We ran hybrid DFT (HSE06) on CuGa2Te4 (Ama2) and found that its density of electronic states g(E) within roughly 0.4 eV on either side of the Fermi level is 0.324 states/eV per atom.
When HfGeN2O (Cc) is calculated with hybrid DFT (HSE06) (remark: doubtful), the hole conductivity effective mass (directional harmonic mean) is 2.778 m₀.
We ran DFT (r2SCAN) on NpAsS (P4/nmm) (+1.5% biaxial strain parallel to (001)) and found that its density of electronic states g(E) within roughly 0.2 eV on either side of the Fermi level is 0.557 states/eV per atom, its spin polarization P close to the Fermi level is 72.89 %, its maximum local spin moment is 3.577 μ_B, its energy relative to the unstrained structure is 6.373 meV per atom and its mean in-plane stress (negative in compression) is 3.015 GPa.
We ran MACE-MPA-0 (machine-learned potential) on Au3In2 (P-3m1) and found that its ΔH_f is -0.17 eV atom⁻¹.